DFT results

compound & symmetry & case & theory & remark & result & observed \\
\hline
yttrium tetraboride & P4/mbm & - & r²SCAN & - & unit-cell edge length a 7.102 angstrom; c-axis lattice parameter 4.018 angstrom & a = 7.111 Å (UB4 type, single crystal, 298 K) \\
boron- and yttrium-codoped wurtzite AlN, with 12.5% and 12.5% of cation sites occupied, respectively & - & zero stress, one Al$_{36}$B$_6$Y$_6$N$_{48}$ special quasirandom structure (SQS) & HSE & this method missed its lab check & theoretical E$_{gap}$ (counting any defect levels) 3.80 eV & - \\
monoclinic HfO2 & P21/c & C on O's site next to Nb on Hf's site, charge -1, at a 4-fold site of O, C1 symmetry, local vibrational mode: the only one, mainly a stretch of Nb-C & RPBE at r2SCAN's lattice & its lab check passed, but had no case like this & harmonic wavenumber 907 cm^-1 & - \\
clean Si(100)-p(2×2) with buckled dimers & - & one impact of a neutral 12 eV He atom, normally incident, aimed 1.79 Å from a top-layer Si atom and 0.84 Å from one 1.4 Å deep, substrate temperature 0 K, depths relative to the highest substrate atom, negative above it & r2SCAN molecular dynamics & one trajectory, not a mean & instantaneous projectile kinetic energy (t = 0.5 fs) 11.93 eV; instantaneous projectile kinetic energy (t = 3.3 fs) 11.73 eV; instantaneous projectile kinetic energy (t = 6 fs) 11.17 eV; instantaneous projectile kinetic energy (t = 8.9 fs) 10.05 eV; instantaneous projectile kinetic energy (t = 11.9 fs) 8.71 eV; instantaneous projectile kinetic energy (t = 15.2 fs) 7.27 eV & - \\
Si2N2O & Cmc21 & Sn on Si's site, charge -1, spin 1/2, about C1 symmetry, nucleus: O with 1 Si at 1.62 Å and 1 Sn at 2.02 Å, 2.02 Å from the atom with the most spin & PBEsol on HSE06 geometries & this charge is never the stable one & ¹⁷O hyperfine coupling (A$_{xx}$ + A$_{yy}$ + A$_{zz}$)/3 -126 MHz; axial component of the ¹⁷O hyperfine tensor, (A∥ − A$_{iso}$)/2 -28.7 MHz; ¹⁷O quadrupole coupling constant 3.57 MHz; Voronoi spin population of the atom 0.191 electrons & - \\
bare Ru(0001) surface & - & reaction Ru(chd)(CO)3 → Ru(chd)(CO)2* + CO* (Ru(chd)(CO)3 = tricarbonyl(1,3-cyclohexadiene)ruthenium) at a full inhibitor layer of trimethoxy(propyl)silane (bound by Si(nPr)(OMe)3 → SiC6H15O3* + ½ H2; 1.9 per nm²), less one molecule per cell,, 1.57 nm² periodic slab model & r2SCAN+rVV10 & an unconfirmed saddle & transition-state Bader charge of the reacting C atom 0.47 e & - \\
RhLaGe$_3$ & I4mm & DFT-r2SCAN optimised crystal structure & r2SCAN + Boltzmann transport with a constant relaxation time & this method missed its lab check on Hall coefficients for a constant mean free path & ordinary Hall coefficient R$_0$ at 295 K in a weak field parallel to a (negative for electron-like carriers) 2.60 ×10⁻¹⁰ m³/C; weak-field ordinary Hall constant at 295 K for a c-axis field (positive if hole-like) 5.17 ×10⁻¹⁰ m³/C; ordinary R$_H$ at 295 K (low-field limit, directional average, negative if electron-like) 3.45 ×10⁻¹⁰ m³/C & - \\
methylated amorphous SiO2 (a model of SiOCH), with 2.8 Si-CH3 and 1.4 OH per nm² & - & full inhibitor layer of benzotriazole (bound by benzotriazole + OH* → C6H4N3* + H2O), 1.45 nm² cell, 0.7 molecules per nm² & r2SCAN+rVV10 & another form might fill its gaps; one patch of a glass that a learned potential made; the full layer is unfavourable at 200 °C and 100 Pa; the slab may have a lower form; this layer may not form & θ$_{vdW}$ 0.22; diameter of the largest opening between the molecules 10.3 angstrom; average elevation of the molecules' outermost atoms above the surface 3.7 angstrom & - \\
bare Ir(111) & - & F atom (in F4W; bonded to W; one of 4 alike) of the adsorbed product of the step WF5* → WF4* + F* (earlier: WF6 dissociates at its bond to F), coverage 0.98 per nm² & PBEsol ΔSCF on r2SCAN+rVV10 geometries & not checked against measurements; the product may have lower forms & ΔE$_B$(F 1s) relative to W-bonded F in WF$_6$ gas with the surface's pre-adsorption work function added -3.45 eV & - \\
polar o-ZrO$_2$ co-doped on the cation sublattice with La (6.25%) and Nb (6.25%) & - & zero stress, one Zr$_{28}$La$_2$Nb$_2$O$_{64}$ special quasirandom structure (SQS) & GGA-PBEsol & not checked against measurements & theoretical E$_{gap}$ (counting any defect levels) 3.12 eV & - \\
zinc-blende gallium phosphide & F$\bar{4}$3m & vacancy–vacancy complex (Vac$_{Ga}$–Vac$_{P}$), charge -1, spin 1/2, about Cs symmetry, nucleus: Ga with 3 P at 2.31 to 2.32 Å, 4.21 Å from the atom with the most spin & PBEsol on HSE06 geometries & this charge is never the stable one & Voronoi spin population of the atom 0.149 electrons & - \\
Mn segregant at the Ti-terminated Ir(111)/TiN(111) coincidence interface & - & 1 solute per 1.02 nm², 16:13 surface unit cell match, twist angle 13.9°, TiN strain 0.8% and 0.8% & r²SCAN & not checked against measurements; an idealized interface, with no sites tried inside the TiN; the conductor would break within itself first & fracture-surface segregation energy of a solute from a substitutional site in bulk Ir to the TiN fracture surface, negative if bound 1.38 eV & - \\
gas-phase dissociative electron attachment e⁻ + SnMe3(CH2SiMe3) → SnMe2(CH2SiMe3) + CH3⁻ & - & - & B2GP-PLYP-D3(BJ)//ωB97X-D3(BJ) & not checked against measurements & thermochemical onset at 0 K 2.96 eV & - \\
otherwise H-covered Ge(001)-2×1, with its top layer of Si & - & band of the Si-Cl stretch of Cl bonded to Si (one mode per cell) at the reacting site before the step Cl* + H* → HCl(g) (with both atoms from the first of two neighbouring top atoms that aren't dimerised (SiH-Cl and SiH-H); each site atom also has an outer H), slab model with a cell area of 2.6 nm² & GGA-PBEsol & - & average interatomic distance in the bonds that stretch 2.077 angstrom & - \\
gaseous TaH3 & - & name: tantalum trihydride & binary-encounter-Bethe (BEB) theory on Hartree-Fock orbitals with an ωB97M-V threshold & not checked against measurements; Hartree-Fock's electronic state may differ from DFT's & k$_{iz}$ (Maxwellian, T$_e$ = 2 eV) 5.6e-16 m³/s; k$_{iz}$ (Maxwellian, T$_e$ = 3 eV) 3.3e-15 m³/s; k$_{iz}$ (Maxwellian, T$_e$ = 5 eV) 1.7e-14 m³/s; k$_{iz}$ (Maxwellian, T$_e$ = 10 eV) 6.8e-14 m³/s & - \\
amorphous InGaZnO$_4$ cooled from the melt at 3 K/ps & - & In atom (bonded to 5 O and 1 H; to 6 O without the defect; 2.27 Å from the defect) at an O vacancy holding two H (charge +2; as one H on metal and a hydroxyl; the missing O was bonded to 2 In and 1 Ga; nearest metals Ga at 1.9 Å, In at 2.0 Å, In at 2.3 Å, Ga at 3.3 Å and Zn at 3.6 Å) & LAK on r2SCAN geometries & such values missed their lab check, which had only other elements; a learned potential made the glass & C_Q(¹¹⁵In) 253 MHz & - \\
Sc7Cl10 & C2/m & - & optB88-vdW//rev-vdW-DF2 & not checked against measurements; has imaginary modes; open d shells are described poorly without a U & free energy of formation at 200 °C from solid scandium and Cl$_2$ gas at 1 bar, with harmonic phonons -1.712 eV atom⁻¹; free energy of formation at 300 °C from solid scandium and Cl$_2$ gas at 1 bar, with harmonic phonons -1.665 eV atom⁻¹; free energy of formation at 400 °C from solid scandium and Cl$_2$ gas at 1 bar, with harmonic phonons -1.618 eV atom⁻¹ & - \\
Cu$_4$Hf$_3$Si$_2$ & P$\bar{6}$2m & DFT-r2SCAN optimised crystal structure & HSE & - & ballistic-limit conductance per cross-sectional area, current crossing the (0001) plane 0.258 ×10¹⁵ S/m²; ballistic-limit conductance per cross-sectional area, current crossing the (10$\bar{1}$0) plane 0.264 ×10¹⁵ S/m²; ballistic-limit conductance per cross-sectional area, current crossing the (11$\bar{2}$0) plane 0.259 ×10¹⁵ S/m²; ballistic-limit conductance per cross-sectional area, current crossing the (10$\bar{1}$1) plane 0.280 ×10¹⁵ S/m² & - \\
gaseous GaH2(OEt)⁻ & - & doublet, anion of: ethoxodihydridogallium & ωB97X-D3(BJ) & - & zero-point energy E$_{ZP}$ 2.209 eV & - \\
product complex of the gas-phase silylation Pt(acac)2 + Si2H6 → Pt(SiH3)(acac) + SiH3OC(CH3)(CHC(CH3)(O)) & - & singlet; acac: acetylacetonate & PBE0-D3(BJ)//ωB97X-D3(BJ) & not checked against measurements & H − H(separated reactants) at 298 K -108.7 kJ mol⁻¹ & - \\
a-In-Zn-O (cation ratio In:Zn = 5:1) & - & O atom (bonded to 2 In and 1 Zn; 2.77 Å from the defect) at an O vacancy holding one H (charge +1; as H on metal; the missing O was bonded to 1 In and 2 Zn; nearest metals In at 1.8 Å, Zn at 2.1 Å, Zn at 2.7 Å, In at 3.6 Å and In at 3.6 Å) & LAK on r2SCAN geometries & such values missed their lab check; a learned potential made the glass & C_Q (e²qQ/h) of ¹⁷O 4.40 MHz & - \\
the reaction SiOC(CH3)(CHC(CH3)(O))* → acac* + Si* on Co(0001) & - & acac: acetylacetonate & rev-vdW-DF2 & this method missed its lab check & activation energy from the adsorbed reactant 0.40 eV & - \\
amorphous Al2O3 with 7.2 OH per nm² & - & reaction Ru(dmbd)(CO)3 → Ru(dmbd)(CO)2* + CO (Ru(dmbd)(CO)3 = tricarbonyl(2,3-dimethylbutadiene)ruthenium), 1.11 nm² cell & r2SCAN+rVV10 & this method missed its lab check on barriers; one patch of a glass that a learned potential made; the slab has a lower form & E$_a$ from the adsorbed state 1.55 eV; apparent barrier (transition state vs. separated reactants) 0.58 eV & - \\
2H-tungsten disulfide & - & tantalum interstitial & r2SCAN+rVV10 & the spin is unsure; a lower state may be missing & unpaired-electron count n$_{unp}$ at a net charge of +2 3; unpaired-electron count n$_{unp}$ at a net charge of -1 4; μ_Ta in the PAW sphere at defect charge state q = +2 1.68 μB; μ_Ta in the PAW sphere at defect charge state q = -1 1.36 μB & - \\